{"formula": "Na2Tl3Br5", "sg": "C2/m", "case": "(100) surface, 12.7 Å film", "xc": "HSE06", "surface energy [J/m2]": 0.15}
{"formula": "ZrIr2Pt", "sg": "P4/mmm", "case": "neutral Pt-on-Ir antisite, 32-atom cell", "xc": "r2SCAN", "density of states within about 0.4 eV of the Fermi level [states/eV per atom]": 0.502}
{"formula": "Ta2Fe3Ni", "sg": "R-3m, No. 166", "case": "tungsten incorporated on the tantalum sublattice, 1 out of 8", "xc": "SevenNet-0 (machine-learned potential)", "substitution energy [eV]": 0.30}
{"formula": "CsCl-type DyAl", "xc": "MACE-MPA-0 (machine-learned potential)", "volume [Å³/atom]": 23.6}
{"formula": "HfPt4S4Se6", "sg": "Cm", "case": "sheet, 1 layer", "xc": "HSE06+D3(BJ)", "theoretical band gap [eV]": 1.33}
{"formula": "BiSb2Te4", "sg": "R-3m, No. 166", "xc": "HSE06+D3(BJ)", "remark": "doubtful: it includes the strain energy of another functional's geometry", "formation energy [eV/atom]": -0.07}
{"formula": "wurtzite CuH(11-20) slab", "case": "4.2 Å thick layer", "xc": "PET-OMAD-S (machine-learned potential)", "surface energy [J/m2]": 0.73}
{"formula": "Sc6AlSn", "sg": "P4/mmm, No. 123", "case": "neutral aluminum-on-tin antisite defect, 32-atom simulation cell", "xc": "HSE06", "density of states within about 0.4 eV of the Fermi level [states/eV per atom]": 1.168}
{"formula": "In8P5As3", "sg": "Cm, No. 8", "xc": "DD-r2SCANH", "theoretical widest gap near the Fermi level [eV]": 1.040, "theoretical gap between filled and empty levels [eV]": 1.040}
{"formula": "CdZn3Sn2O8", "sg": "R-3m, No. 166", "xc": "PBEsol", "remark": "doubtful", "theoretical widest gap near the Fermi level [eV]": 0.649}
{"formula": "Mo4Ge3Si5", "sg": "P4mm, No. 99", "case": "neutral molybdenum-on-germanium antisite defect (site 3 of 3), 48-atom supercell, referenced to the pure elements", "xc": "PBEsol", "formation energy [eV]": 2.69}
{"formula": "CrB-type MnB(001) slab", "case": "8.8 Å thick layer", "xc": "HSEsol", "work function [eV]": 4.50}